Compound	Symmetry	Theory	Largest on-site spin moment [μB]
tetragonal plutonium oxychloride	P4/nmm, tetragonal	sX-LDA	4.999
VMoF6	P4/mmm	HSE	2.569